Computed values

At the r2SCAN+rVV10 level, Ac5Sb4F3 (C2, monoclinic) shows a ΔEf of -2.5 eV per atom.
At the r²SCAN level, HfTi2N3 (P63/mmc, hexagonal) shows a ΔEf of -1.9 eV per atom.
At the r²SCAN level, La47NbAl16 (I4/mmm, tetragonal) (spin-unpolarized) shows a ΔEf of -0.2 eV per atom.
At the r2SCAN+rVV10 level, Sr3TeS2 (C2/m) shows a ΔEf of -2.3 eV per atom.
At the r2SCAN+rVV10 level, PbTe15S7O52(SO4) (P1, triclinic) (spin-unpolarized) shows a ΔEf of -1.3 eV per atom.
At the r²SCAN level, MgAg3 (I4/mmm) shows a ΔEf of -0.1 eV per atom.
According to r2SCAN+U, clinopyroxene CaNiGe2O6 has a ΔEf of -2.2 eV per atom.
According to r2SCAN+rVV10, Cs5LaBi4Te10 (C2/m, monoclinic) has a ΔEf of -0.9 eV per atom.
At the r²SCAN level, NaNi2SnTe2 (P-6m2, hexagonal) shows a ΔEf of -0.4 eV per atom.
According to r²SCAN, NaBe2AlO4 (R-3m, rhombohedral) has a ΔEf of -2.8 eV per atom.
At the r²SCAN level, Li2Mg2Hf3B10 (P3m1, trigonal) shows a ΔEf of -0.6 eV per atom.
According to r²SCAN, MnN (I4/mmm) has a ΔEf of -0.4 eV per atom.
According to r²SCAN, TiPd3Zn2 (P2/m, monoclinic) has a ΔEf of -0.6 eV per atom.
At the r²SCAN level, Ni23Pt19 (Cmmm, orthorhombic) shows a ΔEf of -0.1 eV per atom.
At the r²SCAN level, W6Re8Os (P42/mnm, tetragonal) shows a ΔEf of 0.0 eV per atom.
According to r2SCAN+rVV10, Ta2Te3 (P63/mmc, hexagonal) has a ΔEf of -0.3 eV per atom.
According to r²SCAN, Li17MnTiTa17O36 (Cm, monoclinic) has a ΔEf of -2.6 eV per atom.
According to r²SCAN, Li5ScF8 (P4332) has a ΔEf of -3.5 eV per atom.
According to r²SCAN, NdAcON (P4/mmm) has a ΔEf of -2.2 eV per atom.
At the r2SCAN+rVV10 level, CuH2S4 (C2/m) shows a ΔEf of -0.1 eV per atom.
According to r²SCAN, CaTe2O7 (P212121, orthorhombic) has a ΔEf of -1.5 eV per atom.
At the r²SCAN level, Sn3GeMo4O16 (Pm, monoclinic) shows a ΔEf of -1.9 eV per atom.
At the LDA level, Zr5CN4 (R-3m, rhombohedral) shows a ΔEf of -1.9 eV per atom.
According to r2SCANh, Ag8Cu8Al15ReS32 (P-4, tetragonal) has a ΔEf of -0.9 eV per atom.